compound, case, theory, remark, result
amorphous Al2O3 with 7.2 OH/nm², "reaction B2H6 → B2H6* (in which its B-H bond parts), 1.11 nm² cell, gas at 10 Pa", transition-state theory on r²SCAN+rVV10, this method missed its lab check on sticking probabilities; includes a surface proton's move; one patch of a glass that a learned potential made; the slab has a lower form; with estimated vibrations, "Arrhenius activation energy of the reaction from the adsorbed state (250 °C) 0.42 eV; log10 of the prefactor of the reaction from the adsorbed state in s⁻¹ (250 °C) 11.9; log10 of the rate constant of the reaction from the adsorbed state in s⁻¹ (250 °C) 7.9; log10 of the forward rate per site in s⁻¹, ignoring the reverse reaction (250 °C) 1.3"
amorphous HfO2 with 6.7 OH per nm², "reaction O-H* + Hf(NEtMe)4 → O-Hf(NEtMe)3* + HNEtMe (Hf(NEtMe)4 = tetrakis(ethylmethylamido)hafnium) at a full inhibitor layer of (dimethylamino)trimethylsilane (bound by SiMe3(NMe2) + H* → SiC3H9* + C2H7N; 2.5 per nm²), 1.19 nm² cell, gas at 10 Pa", transition-state theory on rev-vdW-DF2//r²SCAN+rVV10, "not checked against measurements; a surface atom is drawn up, over an unknown barrier; from a constrained structure, not a true saddle; one patch of a glass that a learned potential made; the top may be a constrained point on the way into the layer; with estimated vibrations", Arrhenius activation energy of the reaction from the adsorbed state (250 °C) 1.52 eV; log10 of the rate constant of the reaction from the adsorbed state in s⁻¹ (250 °C) -5.2; log10 of the reverse rate constant in s⁻¹ (250 °C) 3.8; log10 of the reaction probability per collision (250 °C) -19.0
"hydroxylated (-111) surface of monoclinic ZrO2, with 4.5 bridging OH groups per nm²", "reaction O-H* + HfCl4 → O-HfCl3* + HCl at a full inhibitor layer of ethanol (bound by EtOH + OH* → C2H5O* + H2O; 4.5 per nm²), less one molecule per cell,, 1.33 nm² cell, gas at 10 Pa", transition-state theory on ωB97M-V//r²SCAN+rVV10, "not checked against measurements; from a constrained structure, not a true saddle; the true top may be higher; with estimated vibrations", Arrhenius activation energy of the reaction from the adsorbed state (250 °C) 0.93 eV; log10 of the rate constant of the reaction from the adsorbed state in s⁻¹ (250 °C) 4.2; log10 of the reaction probability per collision (250 °C) 0.0
"a-Si3N4 (F: 4.3 nm⁻², NH: 4.3 nm⁻²)", "reaction aniline → NHPh* + H* (by N-H scission, opening one of the surface's Si-N bonds), 1.16 nm² cell, gas at 10 Pa", transition-state theory on rev-vdW-DF2//r²SCAN+rVV10, this method missed its lab check on sticking probabilities; its edge-sharing tetrahedra may be unusually reactive; one patch of a glass that a learned potential made; the slab has a lower form, "Arrhenius activation energy of the reaction from the adsorbed state (250 °C) 1.04 eV; log10 of the rate constant of the reaction from the adsorbed state in s⁻¹ (250 °C) 2.8; log10 of the reverse rate constant in s⁻¹ (250 °C) -0.3; log10 of the forward rate per site in s⁻¹, ignoring the reverse reaction (250 °C) -4.4"
"Ru (0001), bare", "reaction Ru(EtCp)(dmpd) → C14H19Ru* + H* (by C-H scission; Ru(EtCp)(dmpd) = (2,4-dimethylpentadienyl)(ethylcyclopentadienyl)ruthenium) at a full inhibitor layer of aniline (bound by aniline → C6H6N* + ½ H2; 1.9 per nm²), 1.57 nm² cell, gas at 10 Pa", transition-state theory on rev-vdW-DF2//r²SCAN+rVV10, not checked against measurements; with estimated vibrations, Arrhenius activation energy of the reaction from the adsorbed state (250 °C) 0.28 eV; log10 of the rate constant of the reaction from the adsorbed state in s⁻¹ (250 °C) 11.3; log10 of the reverse rate constant in s⁻¹ (250 °C) 7.1; log10 of the reaction probability per collision (250 °C) -0.3
clean TiN(100), "reaction [C2H3O2]* + Zr(NMe2)4 → NMe2* + [C2H3O2]Zr(NMe2)3* (Zr(NMe2)4 = tetrakis(dimethylamido)zirconium) at a full inhibitor layer of acetic acid (bound by AcOH → C2H3O2* + ½ H2; 5.6 per nm²), less one molecule per cell,, 1.78 nm² cell, gas at 10 Pa", transition-state theory on rev-vdW-DF2//r²SCAN+rVV10, "not checked against measurements; from a constrained structure, not a true saddle; its electronic state is in doubt; the top may be a constrained point on the way into the layer; with estimated vibrations", "Arrhenius activation energy of the reaction from the adsorbed state (250 °C) 0.69 eV; log10 of the rate constant of the reaction from the adsorbed state in s⁻¹ (250 °C) 0.8; log10 of the forward rate per site in s⁻¹, ignoring the reverse reaction (250 °C) -5.6"
"native cobalt oxide, modelled as wurtzite CoO(0001) with 5.7 bridging OH/nm²", "reaction Ru(EtCp)2 → C14H17Ru* + H* (by C-H scission, and then H2O leaves to the gas; Ru(EtCp)2 = bis(ethylcyclopentadienyl)ruthenium) at a full inhibitor layer of aniline (bound by aniline + OH* → C6H6N* + H2O; 3.6 per nm²), less one molecule per cell,, 1.40 nm² cell, gas at 10 Pa", transition-state theory on HSE06-D3(BJ)//r²SCAN+rVV10, not checked against measurements; an unconfirmed saddle; the reference layer relaxed to a lower form; with estimated vibrations, Arrhenius activation energy of the reaction from the adsorbed state (250 °C) 1.86 eV; log10 of the rate constant of the reaction from the adsorbed state in s⁻¹ (250 °C) -5.5; log10 of the reaction probability per collision (250 °C) -18.3
bare Cu(111), "reaction HfCp(OMe)3 → Hf(OMe)3* + C5H5* (HfCp(OMe)3 = (cyclopentadienyl)trimethoxohafnium), 0.88 nm² cell, gas at 10 Pa", transition-state theory on r²SCAN+rVV10, this method missed its lab check on sticking probabilities; crowded by its periodic images; with estimated vibrations, "Arrhenius activation energy of the reaction from the adsorbed state (250 °C) 0.72 eV; log10 of the prefactor of the reaction from the adsorbed state in s⁻¹ (250 °C) 12.6; log10 of the rate constant of the reaction from the adsorbed state in s⁻¹ (250 °C) 5.6; log10 of the reverse rate constant in s⁻¹ (250 °C) 2.8; log10 of the forward rate per site in s⁻¹, ignoring the reverse reaction (250 °C) 1.7"
bare W(110), "reaction [C2H3O2]* + Mo(cht)(CO)3 → [C2H3O2]Mo(cht)(CO)2* + CO (Mo(cht)(CO)3 = tricarbonyl(cycloheptatriene)molybdenum) at a full inhibitor layer of acetic acid (bound by AcOH → C2H3O2* + ½ H2; 7.4 per nm²), 1.48 nm² cell, gas at 10 Pa", transition-state theory on optB88-vdW//r²SCAN+rVV10, not checked against measurements; an unconfirmed saddle; with estimated vibrations, Arrhenius activation energy of the reaction from the adsorbed state (250 °C) 1.53 eV; log10 of the rate constant of the reaction from the adsorbed state in s⁻¹ (250 °C) -5.4; log10 of the reverse rate constant in s⁻¹ (250 °C) 9.5; log10 of the reaction probability per collision (250 °C) -16.9
amorphous SiO2 with 4.1 OH/nm², "reaction O-H* + TiI4 → O-TiI3* + HI, 1.45 nm² cell, gas at 10 Pa", transition-state theory on optB88-vdW//r²SCAN+rVV10, r2SCAN+rVV10 missed its lab check on sticking probabilities; a lower path may exist; one patch of a glass that a learned potential made; the slab has a lower form, Arrhenius activation energy of the reaction from the adsorbed state (250 °C) 0.23 eV; log10 of the rate constant of the reaction from the adsorbed state in s⁻¹ (250 °C) 10.1; log10 of the reverse rate constant in s⁻¹ (250 °C) 6.5; log10 of the reaction probability per collision (250 °C) -1.1
amorphous TiO2 with 4.1 OH/nm², "reaction O-H* + Ru(tmm)(CO)3 → O-Ru(CO)3(tmm·H)* (Ru(tmm)(CO)3 = tricarbonyl(trimethylenemethane)ruthenium) at a full inhibitor layer of aniline (bound by aniline + OH* → C6H6N* + H2O; 2.7 per nm²), 1.46 nm² cell, gas at 10 Pa", transition-state theory on optB88-vdW//r²SCAN+rVV10, not checked against measurements; an unconfirmed saddle; one patch of a glass that a learned potential made; with estimated vibrations, Arrhenius activation energy of the reaction from the adsorbed state (250 °C) 1.40 eV; log10 of the rate constant of the reaction from the adsorbed state in s⁻¹ (250 °C) -1.0; log10 of the reaction probability per collision (250 °C) -9.2
amorphous Ta2O5 with 4.7 OH/nm², "reaction O-[C3H9Si]* + MoCl5 → O-MoCl4* + [C3H9Si]Cl at a full inhibitor layer of (dimethylamino)trimethylsilane (bound by SiMe3(NMe2) + H* → SiC3H9* + C2H7N; 3.9 per nm²), 1.27 nm² cell, gas at 10 Pa", transition-state theory on optB88-vdW//r²SCAN+rVV10, not checked against measurements; a higher saddle may lie on the way; an unconfirmed saddle; one patch of a glass that a learned potential made; other bonds change too; the slab has a lower form; with estimated vibrations, Arrhenius activation energy of the reaction from the adsorbed state (400 °C) 2.98 eV; log10 of the rate constant of the reaction from the adsorbed state in s⁻¹ (400 °C) -9.5; log10 of the reverse rate constant in s⁻¹ (400 °C) 6.6; log10 of the reaction probability per collision (400 °C) -21.8